Q: What does PBEsol on r2SCAN+rVV10 geometries give for perovskite SrTiO3 ((001) film clamped to the lattice of SrMoO3, space group Ima2, pseudocubic axes a ≤ b) (remark: this method missed its lab check)?
A: The ion-clamped dielectric constant in the a direction is 5.78, the high-frequency dielectric constant along b is 5.78 and the electronic (ion-clamped) permittivity along c is 6.15.

Q: What does LDA give for perovskite CaZrO3 ((001) film at -1% biaxial strain, space group P21/m, pseudocubic axes a ≤ b) (remark: the same calculation in r2SCAN+rVV10 missed its lab check; r2SCAN+rVV10 missed a lab check of how strain shifts anatase's soft mode)?
A: The soft phonon frequency for polarization along a is 198 cm-1, the frequency of the b-polarised soft phonon is 91 cm-1, the frequency of the soft mode polarized along c is 126 cm-1, the soft-mode fraction of the ionic dielectric constant along a is 0.15, the proportion of the ionic dielectric response along b arising from the soft phonon is 0.42 and the soft-mode fraction of the ionic dielectric constant along c is 0.16.

Task: estimate the PBEsol result for polar orthorhombic (Pca21) Hf<sub>0.5</sub>Zr<sub>0.5</sub>O<sub>2</sub> with Lu on 6.25% of the cation sites and compensating vacancies on 1.56% of the O sites ((001) film, equibiaxial strain -2%, one SQS realization, cell contents Hf<sub>15</sub>Zr<sub>15</sub>Lu<sub>2</sub>O<sub>63</sub>) (remark: not checked against measurements).
Answer: average clamped static dielectric constant 22.4, static dielectric constant normal to the film at fixed strain 24.4, mean electronic dielectric constant 5.26, long-axis (a) static dielectric constant, strain-clamped 19.5, static relative permittivity ε<sub>r</sub> along the b axis at constant strain 23.4 and ε<sub>c</sub> at fixed strain (static, polar axis) 24.4

Task: estimate the r2SCAN result for an O atom (bonded to 1 In, 1 Ga and 2 Zn; 3.45 Å from the defect) at an O vacancy holding one H (charge +1; as H on metal; the missing O was bonded to 3 In and 1 Zn; nearest metals In at 1.9 Å, In at 2.5 Å, Zn at 2.6 Å, In at 2.7 Å and In at 3.3 Å) in amorphous indium gallium zinc oxide with an atomic ratio of In:Ga:Zn = 2:1:1 (remark: such values missed their lab check; a learned potential made the glass; includes a lasting rearrangement of the glass).
Answer: ¹⁷O quadrupole coupling C_Q (eQV_zz/h) 3.72 MHz and electric field gradient asymmetry parameter 0.72

Task: estimate the DD-r2SCAN result for an interstitial gold atom in 4H-silicon carbide (spin-polarized, total moment 1 μB at charge state +2 and 0 μB at charge state +1, not the lowest-energy structure but a metastable one at charge state +1) (remark: such values missed their lab check).
Answer: emission linewidth at 0 K for electron capture by the +2 charge state 0.32 eV

Task: estimate the r2SCAN+rVV10 result for a free-standing (01-12) film of 8 cation layers cut from α (corundum, R-3c) Al2O3 (indexed on a 4.8 × 4.8 × 13.0 Å cell, bare) (remark: not checked against measurements).
Answer: ECoN in cation layer 1 from the surface (mean of both sides) 4.8, ECoN in cation layer 2 from the surface (mean of both sides) 5.8, ECoN in cation layer 3 from the surface (mean of both sides) 5.8 and ECoN in cation layer 4 from the surface (mean of both sides) 5.8

Task: estimate the transition-state theory on r2SCAN+rVV10 result for H2 adsorbed on amorphous HfO<sub>2</sub> (6.7 OH per nm²) that has undergone O-H* + MoO<sub>2</sub>Cl<sub>2</sub> → O-MoO<sub>2</sub>Cl* + HCl (10 Pa gas pressure, 1.19 nm² cell) (remark: not checked against measurements; one patch of a glass that a learned potential made).
Answer: lg θ<sub>eq</sub> for molecular adsorption at 250 °C, with no reactions considered -7.4

Task: estimate the PBE0-D3(BJ)//ωB97X-D3(BJ) result for gas-phase IrO<sub>2</sub>Cl fragmenting into IrO<sub>2</sub> and atomic chlorine (remark: not checked against measurements).
Answer: bond strength (BDE, 0 K) 3.49 eV

Task: estimate the binary-encounter-Bethe (BEB) theory on Hartree-Fock orbitals with an ωB97M-V threshold result for gaseous Ni(CO)2(thf) (name: dicarbonyl(tetrahydrofuran)nickel) (remark: not checked against measurements; its ionization threshold is unsure; Hartree-Fock's electronic state may differ from DFT's).
Answer: electron-impact TICS at 8 eV 0.116 Å², electron-impact TICS at 10 eV 0.324 Å², electron-impact TICS at 12 eV 0.674 Å², electron-impact TICS at 15 eV 1.57 Å², electron-impact TICS at 20 eV 4.60 Å² and electron-impact TICS at 30 eV 10.6 Å²

Task: estimate the r2SCAN result for tetragonal P42/nmc ZrO<sub>2</sub> containing 6.25 Sr atoms per 100 cation sites and 3.12 compensating vacancies per 100 O sites (dopants successively filling adjacent cation sheets normal to the polar phase's [010] direction) (fully relaxed Zr<sub>30</sub>Sr<sub>2</sub>O<sub>62</sub> supercell) (remark: not checked against measurements).
Answer: mean electronic dielectric constant 4.95

Task: estimate the B2GP-PLYP-D3(BJ)//ωB97X-D3(BJ) result for the HfO⁺ + F + 2e⁻ channel in electron ionization of gaseous HfOF (remark: not checked against measurements).
Answer: thermodynamic threshold (T = 0 K) 13.56 eV

Q: What does r2SCAN+rVV10 give for a 2-atom Co cluster on monolayer 1T-PtSe2 (lowest form found, unreacted with the surface) (remark: this method missed its lab check; rests on an intact structure that is metastable against reacting with the surface; the reference is hcp Co, though this method puts fcc lower)?
A: The E/atom above the bulk metal is 2.45 eV.

Q: What does r2SCAN give for GaN (wurtzite), Zn content 4.17% and Ge content 4.17% of cation sites (fully relaxed, single Ga<sub>44</sub>Zn<sub>2</sub>Ge<sub>2</sub>N<sub>48</sub> SQS) (remark: not checked against measurements)?
A: The piezoelectrically stiffened longitudinal sound velocity along the c axis is 8.10 km/s.

Task: estimate the optB88-vdW//rev-vdW-DF2 result for CHCHCHCHCCHC* → CCHCHCHCCHC* + H* on Rh(111) (remark: not checked against measurements).
Answer: energy change of the surface reaction, each species adsorbed on its own -0.10 eV

Task: estimate the HISS result for a near-interface Si vacancy in HfO<sub>2</sub>/Si(001) (at a depth of 3.1 Å in the Si from interface 1, between its upper (001) surface and HfO<sub>2</sub>, site bound to 4 Si) (remark: one site in one model; shallow levels aren't counted; includes a wider rearrangement of the stack; the carrier is trapped on other atoms nearby).
Answer: stable defect charge at E<sub>F</sub> − E<sub>V</sub> = 0, with E<sub>V</sub> that of Si 2 e and thermodynamically stable charge state for E<sub>F</sub> at the Si CBM -2 e

Task: estimate the RPBE//rev-vdW-DF2 result for the reaction Al(C2H5)2(Cp)* → Al(C2H5)2* + (Cp)* on Al-terminated Al3Ti(110) (remark: this method puts whole depositions too far uphill).
Answer: energy change of the surface reaction, each species adsorbed on its own -0.66 eV

Q: What does LAK ΔSCF on r2SCAN geometries give for an O atom (neighbours Ga at 1.84 Å (which has 4 O), Zn at 1.88 Å (3 O), In at 2.15 Å (5 O); 2.98 Å from the defect) at an O vacancy (charge +2; the missing O was bonded to 1 In, 1 Ga and 1 Zn; nearest metals In at 2.2 Å, Zn at 2.2 Å, Ga at 2.8 Å, Zn at 3.1 Å and In at 3.5 Å) in InGaZnO<sub>4</sub> in a low-density amorphous state at 5.24 g/cm³ (remark: not checked against measurements; a learned potential made the glass; includes a lasting rearrangement of the glass; without the cell's charged background, about 0.2 eV higher per unit of positive charge)?
A: The ΔBE(O 1s) relative to the O mean in the defect-free film is 0.48 eV.

Task: estimate the r2SCAN result for germanium (Fd-3m) (under uniaxial tension along [110], all other stress components relaxed).
Answer: tensile Cauchy stress σ at a strain of 15% 12.3 GPa, tensile Cauchy stress σ at a strain of 17.5% 13.1 GPa, tensile Cauchy stress σ at a strain of 20% 13.3 GPa, tensile Cauchy stress σ at a strain of 22.5% 13.3 GPa, tensile Cauchy stress σ at a strain of 25% 13.4 GPa and tensile Cauchy stress σ at a strain of 27.5% 13.3 GPa

Q: What does r2SCAN-D4/SMD//B3LYP-D4 give for HF attack on an InF<sub>2</sub>(H<sub>2</sub>O)-OIn(OH)<sub>2</sub>(H<sub>2</sub>O) cluster representing In<sub>2</sub>O<sub>3</sub> with In–O bond rupture in aqueous medium (explicit solvation by 3 further H2O, 1 mol dm⁻³ etchant, mechanism in which the metal first coordinates the new ligand) (remark: this method missed its lab check; includes the metal's uptake of water; the metal may hold too few waters; forms with a further bridge, which can be much lower, were left out)?
A: The Gibbs free energy of the reactant complex relative to the separated reactants at 25 °C is -75.9 kJ/mol, the Gibbs energy of activation Δ‡G for TS1 measured from the isolated reactants (formation of the In-F bond, 25 °C) is -58.6 kJ/mol, the Gibbs free energy of the intermediate (bond intact, new non-water ligand on the metal) relative to the separated reactants at 25 °C is -112.2 kJ/mol, the free-energy change from the separated reactants to the second transition state (In–O bond scission accompanied by hydrogen transfer) at 25 °C is -66.6 kJ/mol and the Gibbs free energy of the product complex relative to the separated reactants at 25 °C is -72.4 kJ/mol.

Task: estimate the rev-vdW-DF2 result for a bilayer of WSSe (S-W-Se from the bottom) on WSSe (Se-W-S from the bottom) midway between AbA BcB and AbA CaC stacking (stacking written from the bottom layer up, anion sites capitalized) (remark: not checked against measurements; sensitive to the choice of valence shells).
Answer: relative stacking energy (AbA BcB set to zero) 16.81 meV per unit cell and vertical distance between the nearest atomic planes of adjacent layers 3.123 angstrom

Task: estimate the LDA result for wurtzite AlN doped with 4.17% B on the cation sites ((0001) film, equibiaxial strain +1%, one SQS realization, cell contents Al<sub>46</sub>B<sub>2</sub>N<sub>48</sub>) (remark: not checked against measurements).
Answer: unit-cell edge length a 3.098 angstrom and unit-cell edge c 4.880 angstrom

Task: estimate the r2SCAN result for an O atom (bonded to 1 In and 2 Ga; 3.06 Å from the defect) at an O vacancy holding one H (charge +1; as H on metal; the missing O was bonded to 1 In and 2 Ga; nearest metals Ga at 1.8 Å, Ga at 2.2 Å, In at 2.3 Å, In at 3.2 Å and Ga at 3.2 Å) in a-InGaO (In:Ga = 3:1) (remark: not checked against measurements; a learned potential made the glass; without the cell's charged background, about 0.2 eV higher per unit of positive charge; with the core hole its sign may differ).
Answer: initial-state O 1s core-level shift (CLS) from the mean O binding energy in the defect-free film 0.08 eV and initial-state O 1s core-level binding energy shift relative to the same atom in the defect-free structure 0.21 eV

Task: estimate the r2SCAN result for Pca2₁ ZrO<sub>2</sub> ((001) orientation, +1% biaxial strain, uniform P reversal, +P → tetragonal → -P) (remark: the same calculation in r2SCAN+rVV10 missed its lab check; real films switch at far lower fields).
Answer: forward-switching intrinsic E<sub>c</sub>, from the steepest gradient of the energy–polarization path 9.9 MV/cm and theoretical intrinsic coercivity from the steepest slope of the polarization-reversal path, backward 9.8 MV/cm

Q: What does a collision-limit estimate on ωB97M(2)//PBE0-D3(BJ) give for the gas-phase reaction BH2Me → BHMe + H (remark: not checked against measurements)?
A: The upper bound on log10(k∞/s⁻¹) at 200 °C is -31.5, the upper bound on log10(k∞/s⁻¹) at 300 °C is -23.1 and the upper bound on log10(k∞/s⁻¹) at 400 °C is -17.2.

Q: What does r2SCAN ΔSCF on r2SCAN+rVV10 geometries give for a C atom (in CH3AlCl; bonded to 3 H and Al) of reacted AlMeCl2 (split into CH3AlCl (on Ru) and Cl (on Al and Ru)) on bare RuAl (110) substrate (surface coverage 1.00 nm⁻²) (remark: its lab check passed, but had no case like this; other products may be lower)?
A: The BE(C 1s) relative to the Fermi edge with single-line experimental calibration is 283.09 eV.

Q: What does harmonic transition-state theory on RPBE//rev-vdW-DF2 give for the reaction Ru(acac)2(CO)2* → Ru(CH3C(O)CHC(CH2)O)(acac)(CO)2* + H* on Ru(0001) precovered with 7.5 H per nm² (1.59 nm² cell, acac: acetylacetonate) (remark: may be too fast, as any rise to the separated fragments isn't counted; the reactant is unbound in this method, so this means little)?
A: The log10 of the forward rate constant in s⁻¹ at 200 °C is 11.5, the log10 of the forward rate constant in s⁻¹ at 300 °C is 11.8 and the log10 of the forward rate constant in s⁻¹ at 400 °C is 12.0.

Q: What does rev-vdW-DF2//r2SCAN+rVV10 give for aniline adsorbed on bare wurtzite ZnO(10-10) (molecular adsorption, coverage 0.75 nm⁻²)?
A: The E<sub>ad</sub> (negative values indicate attraction to the surface) is -1.66 eV.

Q: What does HSE06+D3(BJ)//r2SCAN+rVV10 give for a 6-atom Mo cluster on monolayer WS2 (unreacted with the surface) (remark: the same calculation in r2SCAN+rVV10 missed its lab check; the program warned about an electronic state)?
A: The energy of the heaped or upright form less the flat-lying form is -1.73 eV.

Task: estimate the r2SCAN result for SiGe (F-43m) with B on 3.7% of the Ge sites (8.7×10²⁰ cm⁻³) (ordered alloy, periodic array of neutral dopants, at the undoped r2SCAN lattice) (remark: the same calculation in HSE06 missed its lab check).
Answer: spin-orbit-induced change in the Drude effective mass of the dopant-free host with the same number of holes in rigid bands 8 %

Task: estimate the PBEsol on HSE06 geometries result for a pair made of a missing aluminum atom and a missing nitrogen atom in aluminum nitride (q = -1, S = 1/2, approximate Cs symmetry).
Answer: integrated spin density summed over all Al sites 0.70 electrons and integrated spin density summed over all N sites 0.30 electrons

Task: estimate the ωB97M-V/SMD//B3LYP-D4 with no outer waters and a literature proton hydration energy result for the aqueous equilibrium [Ni(C4H5O6)(H2O)4]⁺ + H2O ⇌ [Ni(C4H4O6)(H2O)5] + H⁺ (ligand, in any protonation state: L-tartrate) (remark: this method missed its lab check; the method's mean absolute error on like measurements is 4.1 log units).
Answer: pK_a at 25 °C 0.5 and Δ<sub>r</sub>G⦵(25 °C) 2.7 kJ/mol

Q: What does B3LYP-D4/C-PCM give for the first intermediate in the aqueous cleavage of the Si-C bond of Si(OH)3-CH2SiH3 (a cluster model of SiC or SiCO) by H3PO4 (3 further explicit waters, etchant at 1 mol/L, dissociative path; at this point: with the bond whole)?
A: The Si–C distance to the leaving group is 2.026 angstrom.